Calculated properties

Q: What does HSEsol give for Sn2Cd2SSe3 (space group R3m)?
A: The computed energy band gap is 0.2 eV.

Task: estimate the AM05 result for Al2Se5 (space group I4/m).
Answer: E_f -0.5 eV atom⁻¹